DFT results

1. amorphous SiO2 with 4.1 OH per nm², HfCl4 adsorbed on a full inhibitor layer of (tert-butyl)(dimethylamino)dimethylsilane (bound by SiMe2(tBu)(NMe2) + H* → SiC6H15* + C2H7N; 2.1 per nm²), less one molecule per cell,, 1.45 nm² cell, gas at 10 Pa: transition-state theory on ωB97M-V//r2SCAN+rVV10 (remark: not checked against measurements; one patch of a glass that a learned potential made; the slab has a lower form; with estimated vibrations) lg θ_eq for molecular adsorption at 250 °C, with no reactions considered -1.4
2. a-HfO2 slab with 6.7 surface OH per nm², butylsilane adsorbed, cell footprint 1.19 nm², gas pressure set to 10 Pa: transition-state theory on optB88-vdW//r2SCAN+rVV10 (remark: not checked against measurements; one patch of a glass that a learned potential made) lg θ_eq for molecular adsorption at 250 °C, with no reactions considered -4.6
3. bare W(110), AlCl3 adsorbed on a full inhibitor layer of aniline (bound by aniline → C6H6N* + ½ H2; 2.7 per nm²), 1.48 nm² cell, gas at 10 Pa: transition-state theory on optB88-vdW//r2SCAN+rVV10 (remark: not checked against measurements; with estimated vibrations) lg θ_eq for molecular adsorption at 250 °C, with no reactions considered 0.0
4. TiN(111), with a full layer of NH in the places of the next N, MoOCl4 adsorbed, 0.93 nm² cell, gas at 10 Pa: transition-state theory on rev-vdW-DF2//r2SCAN+rVV10 (remark: not checked against measurements; crowded by its periodic images; the adsorbed molecule is an ion) lg θ_eq for molecular adsorption at 250 °C, with no reactions considered 0.0
5. clean Cu(111), RuO4 adsorbed on a full inhibitor layer of butyl(dimethylamino)dimethylsilane (bound by SiMe2(nBu)(NMe2) → SiC8H20N* + ½ H2; 1.3 per nm²), cell footprint 1.48 nm², gas pressure set to 10 Pa: transition-state theory on r2SCAN+rVV10 (remark: not checked against measurements; with estimated vibrations) lg θ_eq for molecular adsorption at 250 °C, with no reactions considered 0.0
6. clean Ru(0001), H2O adsorbed on a full inhibitor layer of octylphosphonic acid (bound by OctPO3H2 → PC8H18O3* + ½ H2; 5.7 per nm²), cell footprint 1.57 nm², gas pressure set to 10 Pa: transition-state theory on r2SCAN+rVV10 (remark: this method missed its lab check on layers' densities and losses; includes a rearrangement of the surface) lg θ_eq for molecular adsorption at 250 °C, with no reactions considered -4.8